| crystal | symmetry | case | functional | remark | result |
|---|---|---|---|---|---|
| Mo | Im-3m | Nb at a substitutional site (Nb_Mo) | PBEsol on r2SCAN geometries | not checked against measurements | dissolution energy of Nb, referenced to bulk Nb -0.37 eV |
| chlorine-passivated Si(100)-2×1 surface with one chlorine atom on each dimer atom | - | etch step (*O)(*Si)(*SiCl)SiCl + Cl2(g) → (*O)(*Si)SiCl2 + *SiCl2 (Cl2 breaking the Si-Si dimer bond; O inserted in one of its back bonds), lateral cell size: 1.18 nm² | r2SCAN+rVV10 | - | ZPE correction to the activation energy from the adsorbed state -0.02 eV; ZPE correction to the transition-state energy relative to the separated reactants 0.00 eV; change in zero-point energy upon adsorption, before reaction 0.01 eV |
| the gas-phase ion-pair formation e⁻ + Rh(O2CH)2 → Rh(O2CH)⁺ + O2CH⁻ + e⁻ | - | - | PBE0-D3(BJ)//ωB97X-D3(BJ) | not checked against measurements | reaction threshold energy from thermochemistry at 0 K 8.85 eV |
| YRe2 | P63/mmc | structure optimized with r2SCAN | HSE06 + Boltzmann transport with a constant mean free path | not checked against measurements | [ρ(B) − ρ(0)]/ρ(0) (orbital, B ⊥ J, mean of three axes, Bλ = 100 T nm) 1.9 %; [ρ(B) − ρ(0)]/ρ(0) (orbital, B ⊥ J, mean of three axes, Bλ = 1000 T nm) 46 %; ordinary (orbital) longitudinal magnetoresistance averaged over three axes at a field–mean-free-path product of 100 T nm 0.77 %; ordinary (orbital) longitudinal magnetoresistance averaged over three axes at a field–mean-free-path product of 1000 T nm 10 % |
| HfO2:Mg (Pca2₁, 6.25% cation-site substitution, 3.12% of O sites vacant for charge balance) | - | (111) film with ε_xx = ε_yy = 0% in the film plane, one quasirandom Hf30Mg2O62 supercell, monodomain, index 1 for the long axis, index 3 for the polarization direction relative to fluorite | r2SCAN+rVV10 | not checked against measurements | piezoelectric charge constant d33,f of a clamped film, perpendicular to the film plane -0.68 pm/V |
| Pd2Al3 | P-3m1 | anti-site disordering, degree of long-range order η = 0.00, 1 for perfect order, 0 for a random alloy | GGA-PBEsol | the lattice partly rebuilt itself on relaxing; a cell changed shape, which a film might not allow; not fully relaxed | typical Pd–Pd nearest-neighbor distance 2.78 Å; typical nearest-neighbor distance from Pd to Al 2.48 Å; typical Al–Al nearest-neighbor distance 2.69 Å |
| alpha-Ge | - | As–P complex (As_Ge–P_Ge), at the measured lattice, charge 0, atom: As with 3 Ge at 2.47 Å, part of the defect | HSE06 ΔSCF on r2SCAN geometries | such values missed their lab check; one k-point can split like atoms by about 0.3 eV | ΔE_B(As 3d) relative to As_Ge (q = +1) -0.99 eV |
| gas-phase dissociative ionization e⁻ + Me2SO2 → CH3SO2CH2 + H⁺ + 2 e⁻ | - | parent molecule: dimethyl sulfone | CCSD(T)//ωB97X-D3(BJ) | not checked against measurements | reaction threshold energy from thermochemistry at 0 K 18.04 eV |
| interstitial Zn in amorphous ZrO2 | - | defect charge +2, E_F at mid-gap, mean over cells (lowest-energy site in each) | HSE06 on r2SCAN geometries | not checked against measurements; a learned potential made the glass | solution energy (atomic Zn reference) -2.72 eV |
| pseudomorphic Mo film on the bare ZrN(100) surface | - | - | rev-vdW-DF2 | the same calculation in r2SCAN+rVV10 missed its lab check on wetting | incremental formation energy per atom of layer 1 vs. unstrained bulk metal (negative values indicate wetting) 2.06 eV; ΔE per atom for adding monolayer 2 from unstrained bulk metal -0.94 eV; ΔE per atom for adding monolayer 3 from unstrained bulk metal 0.39 eV; surface energy change Δγ at 1 ML, with the film metal referenced to its bulk 3.15 J m⁻²; average energy per atom to desorb the whole first monolayer as free atoms 4.70 eV |
| orthorhombic-phase (100) Hf0.5Zr0.5O2 on top of a-SiO2 | - | O atom (bonded to 1 Si at 1.61 Å and 1 Hf at 2.12 Å with an angle of 126°; 0.7 Å into the amorphous SiO2 from the interface) in a stack | HSE06 ΔSCF | atoms' shifts narrowly missed their lab check; one small model of the interface; the alloy is an ordered stand-in; includes this model's interface dipole | ΔBE(O 1s) vs. the o-Hf0.5Zr0.5O2 interior mean -0.32 eV |
| amorphous SiO2 surface bearing 4.1 OH groups per nm² | - | reaction O-H* + MoCl5 → O-MoCl4* + HCl at a full inhibitor layer of bis(dimethylamino)dimethylsilane (bound by SiMe2(NMe2)2 + H* → SiC4H12N* + C2H7N; 2.1 per nm²), less one molecule per cell,, at a gas pressure of 10 Pa, in a 1.45 nm² simulation cell | transition-state theory on optB88-vdW//r2SCAN+rVV10 | not checked against measurements; one patch of a glass that a learned potential made; the reference layer relaxed to a lower form; the slab has a lower form; with estimated vibrations | activation energy for reaction out of the adsorbed state from the Arrhenius equation at 400 °C 0.79 eV; log k (base 10, k in s⁻¹) for the surface reaction from the adsorbed state at 400 °C 7.3; decadic logarithm of the reverse reaction rate constant, k in s⁻¹, at 400 °C 7.5; k_B T² d ln k_des/dT for the gaseous product at 400 °C 0.27 eV; 400 °C desorption rate constant of the gaseous product, as log10(k/s⁻¹) 12.3; log10 γ (γ = reaction probability per collision) at 400 °C -4.2 |
| free-standing (101) slab of tetragonal (P42/nmc) ZrO2 with 10 cation layers | - | indices based on a 3.6 × 3.6 × 5.2 Å unit cell, bare surfaces | r2SCAN+rVV10 | not checked against measurements; the k-mesh can miss a band edge | mean IE of the two faces 7.15 eV; depth of the conduction band minimum below the vacuum level, averaged over both faces 2.94 eV; calculated electronic band gap (counting any surface states) 4.21 eV |
| InGaZnO4 (amorphous, low density, 5.24 g/cm³) | - | O atom (bonded to 1 Ga and 2 Zn at 1.85 to 1.99 Å), defect-free, melt-quenched sample 3 | r2SCAN with semicore states | such values missed their lab check; a learned potential made the glass | nuclear quadrupole coupling constant C_Q of ¹⁷O 5.04 MHz |
| substitutional nitrogen impurity (N_O) in an amorphous oxide of Ga and Zn in the atomic ratio 1:5 | - | charge -1, as a nitride ion, with N bonded to Zn at 1.87 Å, Zn at 1.89 Å, Zn at 1.89 Å, Zn at 1.94 Å | r²SCAN | a learned potential made the glass | maximum harmonic wavenumber ν̃_max of the defect atoms, host held fixed 695 cm-1; net atomic charge of that N from Bader analysis -1.51 e |
| cuprite (Cu2O) | - | substitutional Ti on the Cu site (Ti_Cu), atoms exchanged with reservoirs of the pure elements | r2SCAN with HSE06 band edges | not checked against measurements | defect formation enthalpy with the Fermi energy at midgap -1.28 eV; favoured charge state with the Fermi energy at the middle of the band gap 1 e |
| reaction GeF4(g) + e⁻ → GeF3⁻(g) + F(g) | - | - | CCSD(T)//ωB97X-D3(BJ) | not checked against measurements | reaction threshold energy from thermochemistry at 0 K 1.66 eV |
| reaction HMe-amd* → Me-amd* + H* on Si-terminated IrSi(011) (axes b < a < c) | - | HMe-amd: N,N'-dimethylacetamidine, Me-amd: N,N'-dimethylacetamidinate | rev-vdW-DF2 | - | stretched N-H bond length in the TS geometry (bond breaking) 1.67 Å; magnitude of the TS imaginary frequency with the slab atoms held fixed 205 cm-1; net charge on the adsorbate at the saddle point (Bader partitioning) -0.51 e; zero-point vibrational energy correction to the forward reaction barrier -0.20 eV |
| P21/c monoclinic phase of ZrO2 with Yb dopants at 6.25% of cation sites and charge-neutralizing O vacancies at 1.56% of sites | - | unstressed, disorder represented by a single Zr30Yb2O63 quasirandom cell | r2SCAN+rVV10 | - | average AIM (Bader) charge of Yb 2.19 e; average AIM (Bader) charge of Zr 2.68 e; average AIM (Bader) charge of O -1.35 e |
| amorphous gallium zinc oxide with an atomic Ga:Zn ratio of 1:1 | - | O atom (bonded to 1 Ga and 3 Zn; 3.24 Å from the defect) at an O vacancy (charge 0; the missing O was bonded to 2 Ga and 1 Zn; nearest metals Ga at 1.4 Å, Zn at 1.8 Å, Ga at 2.1 Å, Ga at 3.3 Å and Zn at 3.3 Å) | r²SCAN | not checked against measurements; a learned potential made the glass; with the core hole its sign may differ | initial-state O 1s core-level binding energy shift relative to the O average in the defect-free film 0.10 eV; defect-induced initial-state shift in the O 1s binding energy of the same atom -0.09 eV |
| pristine RuAl (110) facet | - | S atom (in C4H4S; bonded to C, and to 2 Ru and Al of the surface) of reacted thiophene (rearranged), at a coverage of 1.00/nm² | RPBE ΔSCF on r2SCAN+rVV10 geometries | its lab check passed, but had no case like this; other products may be lower | S 2p3/2 binding energy (referenced to the Fermi level, calibrated to one measured line) 162.49 eV |
| interstitial O2 molecule in a-InGaO with In:Ga = 1:5 | - | site next to a void, relaxing at q = 0 to triplet O2 with no O–metal bonds | HISS | a learned potential made the glass; not checked against measurements, and a related check on crystals missed; one site in one model | effective two-electron correlation energy (U_eff) 0.40 eV |
| reaction SeOF4(g) + e⁻ → SeF4⁻(g) + O(g) | - | - | r2SCAN-D4//ωB97X-D3(BJ) | not checked against measurements | reaction threshold energy from thermochemistry at 0 K -0.43 eV |
| hydrogenated amorphous silicon nitride (SiN:H) with 20% H (modelled as Si44N62H26) | - | reaction Si-N + HF → Si-F + H-N of one molecule with one Si-N bond, at one 1.76 Å bond picked as typical, with the attacked Si bonded to 4 N, and the leaving N to 1 H and 2 Si at angles of 103° and 121° to the bond | PBE0-D3(BJ) on r2SCAN+rVV10 geometries | barely checked against measurements; the glass is a bond-switching model; probably about 0.2 eV too low, to judge by coupled cluster on molecules; the attacked bond doesn't fully break | saddle-point energy (isolated molecule + pristine glass taken as zero) 0.76 eV; activation energy relative to the molecule's lowest-energy state next to the bond 0.81 eV |